## hydrogenated amorphous silicon carbonitride (SiCN:H) with 39% H (modelled as Si36N22C28H54), reaction Si-C + H2 → Si-H + H-C of one molecule with one Si-C bond, at one 1.92 Å bond picked for a low transition state, with the attacked Si bonded to 2 N and 2 C, and the leaving C to 1 H and 3 Si at angles of 93°, 102° and 146° to the bond, in the product
r2SCAN+rVV10 results
remark: the glass is a bond-switching model
distance between the attacked Si and the leaving C: 3.03 Å
internuclear distance r between the target silicon and the molecule's hydrogen atom that attacks it: 1.47 Å
distance d(H–H) between the molecule's attacking atom and the atom being transferred: 1.72 Å
d(C_leaving–H_transferred): 1.09 Å